Within G₀W₀@r2SCAN (with r2SCAN's spin-orbit coupling added), SiTe2 (I-42d) is found to have a calculated least direct gap by G0W0 with spin-orbit coupling of 2.47 eV and a calculated excess of the least direct gap over the band gap by G0W0 with spin-orbit coupling of 0.50 eV.
MgIn2SiP4 (I-4) was studied in G₀W₀@r2SCAN (with r2SCAN's spin-orbit coupling added), where its calculated least direct gap by G0W0 with spin-orbit coupling equals 2.23 eV and its calculated excess of the least direct gap over the band gap by G0W0 with spin-orbit coupling equals 0.00 eV.